{"formula": "CrPd4", "sg": "I4/m", "xc": "vdW-DF2", "remark": "not the ground state", "density of states N(E) averaged over approximately EF ± 0.4 eV [states/eV per atom]": 1.178, "electron spin polarization in an energy window around EF [%]": 51.70, "largest on-site spin moment [μB]": 3.163}
{"formula": "Cu₂TeCl₆", "case": "neutral Cu_Te in a sheet, cell size N_atoms = 36", "xc": "r2SCAN", "separation of the outermost nuclei along the surface normal [Å]": 3.115, "average outward displacement of the defect's nearest neighbors [Å]": -0.191, "max. displacement of host atoms [Å]": 0.320}
{"formula": "(110) intermetallic Nb₅W₃ surface", "sg": "No. 123", "case": "t_film = 9.1 Å", "xc": "r2SCAN+SOC", "density of states N(E) averaged over approximately EF ± 0.2 eV [states/eV per atom]": 0.920}
{"formula": "intermetallic Ru₅Sn₇", "sg": "No. 107", "xc": "LDA", "remark": "doubtful: it includes the strain energy of another functional's geometry", "formation enthalpy [eV/atom]": -0.06}
{"formula": "Sn4Ge5Si7", "sg": "Cm", "case": "Pb substituting for Si (site 1 of 7), 1 in 14", "xc": "r2SCAN", "a-axis length [Å]": 28.07, "lattice parameter b [Å]": 4.104, "length of lattice vector c [Å]": 7.155, "doped-site bond distance d_avg, averaged over the 4 nearest neighbours [Å]": 2.697, "atomic volume change ΔΩ/Ω0 [%]": 2.369}
{"formula": "calcium copper arsenide (CaCu₂As₂)", "sg": "No. 129", "xc": "r2SCAN+SOC", "density of states N(E) averaged over approximately EF ± 0.2 eV [states/eV per atom]": 0.279}
{"formula": "Pt3Cu", "sg": "P4/mmm", "case": "(110) surface, 9.7 Å film", "xc": "r2SCAN+SOC", "density of states N(E) averaged over approximately EF ± 0.2 eV [states/eV per atom]": 1.262}
{"formula": "(101) Mo₄BSi surface", "sg": "No. 124", "case": "t_film = 5.5 Å", "xc": "PET-OMAD-S (machine-learned potential)", "E_surf [J/m2]": 2.87}
{"formula": "(100) GaAl₄P₄As surface", "sg": "No. 44", "case": "t_film = 7.8 Å", "xc": "r2SCAN+D3(BJ)", "electron affinity χ [eV]": 4.18}
{"formula": "iron aluminum silicide (Fe₂AlSi)", "sg": "No. 123", "xc": "LDA", "remark": "doubtful: it includes the strain energy of another functional's geometry", "formation enthalpy [eV/atom]": -0.61}
{"formula": "rubidium potassium cadmium arsenide (RbKCd₂As₂)", "sg": "No. 164", "xc": "PBEsol", "remark": "without LO-TO splitting", "top zone-centre optical mode [cm-1]": 188}
{"formula": "(100) Cr₃NAs surface", "sg": "No. 140", "case": "t_film = 7.9 Å", "xc": "PBEsol+DMFT", "largest long-lived d-shell local moment in the paramagnetic state [μB]": 3.746, "largest instantaneous d-shell magnetic moment [μB]": 3.939}
{"formula": "barium scandium iridium oxide (BaScIrO₆)", "sg": "No. 149", "case": "neutral Hᵢ, pure-element reservoirs, 27-atom supercell", "xc": "PBEsol", "remark": "doubtful: the cell isn't fully relaxed", "formation energy [eV]": -1.56}
{"formula": "(110) intermetallic Pt₃CuAl₂ surface", "sg": "No. 123", "case": "t_film = 4.0 Å", "xc": "r2SCAN+SOC", "remark": "doubtful", "density of states N(E) averaged over approximately EF ± 0.2 eV [states/eV per atom]": 0.351}
{"formula": "Hf6ZnSn2", "sg": "P-62m", "xc": "r2SCAN", "volume [Å^3/atom]": 21.2}
{"formula": "(110) intermetallic Nb₅Cu surface", "sg": "No. 123", "case": "t_film = 9.3 Å", "xc": "HSE06", "density of states N(E) averaged over approximately EF ± 0.2 eV [states/eV per atom]": 0.700}
{"formula": "(100) Al₂BP₃ surface", "sg": "No. 44", "case": "t_film = 9.0 Å", "xc": "LDA", "electron affinity χ [eV]": 4.85}
{"formula": "CsAgSiAs₂", "sg": "No. 12", "case": "neutral V_Ag, cell size N_atoms = 30", "xc": "MS0", "remark": "doubtful: the moment doesn't fit the electron count, so bands are partly filled on this k-mesh", "net spin magnetisation per cell [μB]": 0.668, "largest on-site spin moment [μB]": 0.112}
{"formula": "intermetallic Sc₂ZrAl₅", "sg": "No. 139", "xc": "r2SCAN+SOC", "density of states N(E) averaged over approximately EF ± 0.4 eV [states/eV per atom]": 0.477}
{"formula": "strontium platinum nickel germanide (Sr₂Pt₄NiGe₃)", "sg": "No. 115", "xc": "optB86b-vdW", "density of states N(E) averaged over approximately EF ± 0.4 eV [states/eV per atom]": 0.721}
{"formula": "lanthanum manganese rhodium boride (La₂Mn₄RhB₄)", "sg": "No. 69", "xc": "r2SCAN", "ρ [g/cc]": 7.209, "mean nearest-neighbor separation [Å]": 2.254, "a-axis length [Å]": 5.283, "lattice parameter b [Å]": 10.01, "length of lattice vector c [Å]": 11.21, "average bond length from Mn to its 4 closest atoms [Å]": 2.099}
{"formula": "LiCrP2O7", "sg": "P21", "case": "N substituting for O (site 1 of 7), 1 in 28", "xc": "LDA", "net spin magnetisation per cell [μB]": 11, "largest on-site spin moment [μB]": 2.777}
{"formula": "B1 zirconium carbide", "case": "Sc_Zr, 1 in every 16 substituted", "xc": "PBEsol", "ΔE_sub [eV]": 0.99}
{"formula": "(110) half-Heusler NbCoGe surface", "case": "t_film = 10.0 Å", "xc": "PBEsol", "E_surf [J/m2]": 2.73}